Simulation summary

r2SCAN gives an atomically thin sheet of ZrSnP2Cl2 (remark: doubtful) an electron affinity χ of 5.29 eV.

PBEsol predicts that KRbFBr [Pmmm] (external pressure of 3 GPa) has a calculated band gap of 4.74 eV.